When an In atom (bonded to 5 O; to 6 O without the defect; 2.51 Å from the defect) at an O vacancy (charge +2; the missing O was bonded to 4 In; nearest metals In at 2.2 Å, In at 2.5 Å, In at 2.5 Å, In at 2.6 Å and In at 3.1 Å) in amorphous In-Ga-Zn oxide (In:Ga:Zn = 4:1:1) is calculated with r2SCAN (remark: such values missed their lab check, which had only other elements; a learned potential made the glass), the quadrupole coupling constant C_Q of ¹¹⁵In is 195 MHz and the quadrupolar asymmetry is 0.42.